[r²SCAN+rVV10] Y6GaTe5 (C2/m): λ at the reflectance dip = 420 nm, reflectance at the dip = 24 %
[r²SCAN+rVV10] monoclinic ordered Ba2SnTe2.8S1.2 (Pm): occupied Te 5s band centre relative to the VBM = -9.96 eV, Te 5p PDOS per atom integrated over occupied states = 4.9, occupied Te 5p band centre relative to the VBM = -1.27 eV, S 3p PDOS per atom integrated over occupied states = 5.0, occupied S 3p band centre relative to the VBM = -1.90 eV